DFT (r2SCAN) predicts that YFeIn$_{5}$ (#123) has a lattice constant a of 4.605 Å and a lattice constant c of 7.542 Å.
hybrid DFT (HSE06) gives a Pb substitutional on Al in K$_{2}$H$_{2}$AlOF$_{5}$ (#63) (1/4 substitution) a lattice constant a of 9.933 Å, a lattice constant b of 8.194 Å, a lattice constant c of 7.794 Å, a mean distance from the doped site to its 6 nearest neighbours of 2.216 Å and a change in volume per atom of 8.962 %.